First-principles data

Task: estimate the LAK on r2SCAN geometries result for a Ga atom (bonded to 4 O; 3.88 Å from the defect) at interstitial H (charge -1; as H on metal; nearest metals In at 1.7 Å, Ga at 2.7 Å, Zn at 3.0 Å, Zn at 3.3 Å and Ga at 3.5 Å) in reduced-density amorphous InGaZnO4 (ρ = 5.24 g cm⁻³) (remark: such values missed their lab check; a learned potential made the glass; usually not the lowest form at this charge).
Answer: ⁷¹Ga NMR quadrupolar coupling parameter C_Q -13.8 MHz

Q: What does HISS give for interstitial H near the interface of Al2O3 on As-terminated In0.5Ga0.5As(001) (1.2 Å into the In0.5Ga0.5As from interface 2, the lower As-terminated (001) face of In0.5Ga0.5As against Al2O3, bonded to 1 As at charge +1, bonded to 1 As at charge -1) (remark: one site in one model; includes a wider rearrangement of the stack; the same calculation in HSE06 missed its lab check)?
A: The (+1/-1) charge transition level above the VBM of In0.5Ga0.5As is 0.81 eV.

Task: estimate the r2SCAN+rVV10 result for wurtzite BeO (stress-free, space group P63mc) (remark: not checked against measurements; the wurtzite cell's phonons weren't tested).
Answer: smallest of the lattice parameters a, b and c 2.691 Å, middle lattice parameter 2.691 Å, longest lattice parameter 4.370 Å, cell volume per formula unit 13.70 Å^3 and maximum ionic displacement relative to the ideal sites 0.03 Å

Task: estimate the harmonic transition-state theory on optB88-vdW//rev-vdW-DF2 result for BHOH* dissociation into BH* and OH* on W(110) (remark: the same calculation in rev-vdW-DF2 missed its lab check on barriers).
Answer: lg(k_fwd/s⁻¹) at 200 °C 3.2, lg(k_fwd/s⁻¹) at 300 °C 4.8, lg(k_fwd/s⁻¹) at 400 °C 6.0 and base-10 logarithm of the per-site reverse rate constant in s⁻¹ at 300 °C and unit coverages 3.8